Simulation summary

Calculations on Si(100) [Fd-3m] grown on BaSnF6(01-12) [R-3], coincidence cell 3 with r2SCAN+rVV10 with HSE06 band edges yield a VBO (film relative to the substrate) of 6.13 eV and a CBO (film relative to the substrate) of -0.507 eV.
Calculations on I41md NbAs(101) on P6/mmm TiB2(0001) with r2SCAN+rVV10 yield a work of separation of 4.04 J/m², a shortest nearest-neighbor distance across the interface of 2.37 Å and a Φ(film) − Φ(substrate) of -0.414 eV.
Calculations on BaZrN2 (space group P4/nmm, #129) with r2SCAN meta-GGA yield a r2SCAN-calculated ε_inf of 6.80.
Calculations on I4/mcm Ba3TiS5(001) on Pnnm RuP2(101) with r2SCAN+rVV10 yield a work of separation of 1.11 J/m², a shortest nearest-neighbor distance across the interface of 2.12 Å and an interface dipole potential of -1.32 eV.
Calculations on I4/mmm Ba2SnO4(001) on P-3m1 CaZn2As2(0001) with r2SCAN+rVV10 with HSE06 band edges yield a VBO (film relative to the substrate) of -2.86 eV and a CBO (film relative to the substrate) of 0.345 eV.
With r2SCAN meta-GGA, we obtain for fergusonite yttrium orthoniobate a minimal coincident interface area (MCIA) with GaN(0001) at 2% tolerance of 184 Å² and an epitaxial strain on GaN(0001) (best simple match) of 10.1 %.
With r2SCAN+rVV10 with HSE06 band edges, we obtain for the Bi(0001)–orthorhombic perovskite-type SrSnO3(001) interface a φ_Bn of 0.361 eV.
Calculations on the interface between Sn and amorphous SiO2 with r2SCAN with HSE06 band edges (remark: a learned potential made the glass; doubtful) yield a φ_Bp of 5.11 eV.
With HSE06 + SOC, we obtain for InAs0.75P0.25/GaP0.5Sb0.5 on InP(001) a CBO (second layer relative to the first layer) of 0.753 eV, a VBO (first layer relative to the second layer) of -0.256 eV, a computed band gap E_g of the first layer of 0.570 eV and a computed band gap E_g of the second layer of 1.07 eV.
Calculations on BaF2(110) [Fm-3m] grown on CuGaSe2(110) [I-42d] with r2SCAN+rVV10 with HSE06 band edges yield a VBO (film relative to the substrate) of -4.25 eV and a CBO (film relative to the substrate) of 3.22 eV.
With r2SCAN+rVV10, we obtain for monolayer arsenene on NiTe2 an unrelaxed work of separation W_sep of 0.284 J/m², an interface distance d of 3.36 Å, a WF of the contact of 4.65 eV and a vacuum level shift on adding the 2D layer of -0.175 eV.
With r2SCAN+rVV10, we obtain for the Sn(100)–bixbyite-type Sc2O3(110) interface (remark: this method failed a lab check: a work of adhesion's change between two substrates) a work of separation of 0.680 J/m², an adhesion work (no more than twice the surface energy of the metal) of 0.682 J/m² and an equilibrium contact angle of 81.5 degrees.
With r2SCAN+rVV10, we obtain for Fm-3m TaN(100) on R3m InGaZnO4(11-20) (remark: this method failed a lab check: work of separation) a work of separation of 2.26 J/m².
With r2SCAN+rVV10 with HSE06 band edges, we obtain for P-3m1 MgCl2(0001) on Fd-3m Si(110), fit 2 a VBO (film relative to the substrate) of -3.74 eV and a CBO (film relative to the substrate) of 2.15 eV.
With r2SCAN+rVV10 with HSE06 band edges, we obtain for Bi2Te2Se on phosphorene a CBO (top layer relative to the bottom layer) of -1.16 eV.
With r2SCAN+rVV10 with HSE06 band edges, we obtain for MgF2(100) [P4_2/mnm] grown on TiO2(100) [P4_2/mnm], coincidence cell 2 a VBO (film relative to the substrate) of -3.12 eV and a CBO (film relative to the substrate) of 3.14 eV.